We ran HSE06 on Zn7Ga3 (P-1) and found that its density of states N(E) averaged over approximately E$_{F}$ ± 0.4 eV is 0.215 states/eV per atom. When C incorporated on the N sublattice (C$_{\mathrm{N}}$) (next to 1 Hf and 5 Zr) in monoclinic HfZr$_{3}$N$_{4}$ (C2/m, #12) (dopant: C, 25%) is calculated with r2SCAN, the density of states N(E) averaged over approximately E$_{F}$ ± 0.4 eV is 0.276 states/eV per atom.